{"compound": "Zr2TiSiO8", "space_group": "Cmm2", "system": "neutral Zr vacancy (site 2 of 2), 48-atom cell", "method": "PBEsol", "remark": "doubtful: the moment doesn't fit the electron count, so bands are partly filled on this k-mesh", "calculated widest gap near the Fermi level [eV]": 1.994, "calculated gap between filled and empty levels [eV]": 0.000}